DFT results

## non-crystalline Te34.4As27Ge18Sb13Se7.6
hybrid DFT (HSE06) results
remark: a learned potential made the glass
theoretical energy gap excluding band tails: 1.40 eV

## amorphous Si94Sr6 oxynitride with 53% N
r²SCAN+rVV10 results
remark: a learned potential made the glass
mass density: 2.947 g/cm^3
elastic modulus: 159 GPa
average cation coordination number: 4.20
avg. bond length: 1.810 Å
formation energy per atom (E_form): -1.88 eV/atom

## amorphous Bi21Si10Te69 oxide
r²SCAN+rVV10 results
remark: a learned potential made the glass
mass density: 5.928 g/cm^3
elastic modulus: 41.5 GPa
average cation coordination number: 4.43
avg. bond length: 2.053 Å
formation energy per atom (E_form): -1.34 eV/atom

## non-crystalline Hf0.6Zr0.4O2
DFT (r2SCAN) results
remark: a learned potential made the glass
static relative permittivity: 21.4

## non-crystalline Ta2O5-Al2O3-TiO2 (31.6 mol% Al2O3 and 24.6 mol% TiO2, balance Ta2O5)
r²SCAN+rVV10 results
remark: a learned potential made the glass
mass density: 5.993 g/cm^3
elastic modulus: 112 GPa
average cation coordination number: 5.29
avg. bond length: 1.911 Å
formation energy per atom (E_form): -3.10 eV/atom

## non-crystalline BaO-Nb2O5-La2O3-SiO2 (28 mol% Nb2O5, 9.3 mol% SiO2 and 5.3 mol% La2O3, balance BaO)
DFT (r2SCAN) results
remark: a learned potential made the glass
static relative permittivity: 14.8

## amorphous Hf52Ta30Si18 oxide
r²SCAN+rVV10 results
remark: a learned potential made the glass
mass density: 7.445 g/cm^3
elastic modulus: 107 GPa
average cation coordination number: 5.58
avg. bond length: 1.998 Å
formation energy per atom (E_form): -3.34 eV/atom

## non-crystalline Zn0.8Sn0.2O1.2
DFT (r2SCAN) results
remark: a learned potential made the glass
static relative permittivity: 13.8

## amorphous Sn52In35Zr13 oxide
r²SCAN+rVV10 results
remark: a learned potential made the glass
mass density: 6.491 g/cm^3
elastic modulus: 114 GPa
average cation coordination number: 5.86
avg. bond length: 2.106 Å
formation energy per atom (E_form): -2.01 eV/atom

## amorphous Sb10Te85Se5
r²SCAN with HSE06's shift results
remark: a learned potential made the glass
index of refraction at 1550 nm: 4.986

## non-crystalline Ta2O5-HfO2-SiO2 (37 mol% Ta2O5 and 24.7 mol% SiO2, balance HfO2)
r²SCAN with HSE06's shift results
remark: a learned potential made the glass
theoretical Tauc-plot optical bandgap: 4.91 eV
index of refraction at 633 nm: 1.974

## amorphous As20Se80
r²SCAN+rVV10 results
remark: a learned potential made the glass
mass density: 4.279 g/cm^3
elastic modulus: 12.3 GPa
average coordination number: 2.20
avg. bond length: 2.396 Å
formation energy per atom (E_form): 0.0311 eV/atom

## non-crystalline Al0.74Sc0.19Zr0.07OxNy (N/(N+O) = 0.38)
r²SCAN with HSE06's shift results
remark: a learned potential made the glass
theoretical Tauc-plot optical bandgap: 4.21 eV
index of refraction at 633 nm: 2.016

## non-crystalline SnO2-Ga2O3-WO3-ZnO (15.1 mol% WO3, 9.7 mol% ZnO and 7.5 mol% Ga2O3, balance SnO2)
DFT (r2SCAN) results
remark: a learned potential made the glass
static relative permittivity: 12.9

## amorphous B69Mg21Si10 oxide
r²SCAN with HSE06's shift results
remark: a learned potential made the glass
theoretical Tauc-plot optical bandgap: 7.13 eV
index of refraction at 633 nm: 1.534

## non-crystalline GeO2-Ta2O5 (33.3 mol% Ta2O5, balance GeO2)
r²SCAN+rVV10 results
remark: a learned potential made the glass
mass density: 5.813 g/cm^3
elastic modulus: 75.6 GPa
average cation coordination number: 4.86
avg. bond length: 1.867 Å
formation energy per atom (E_form): -2.41 eV/atom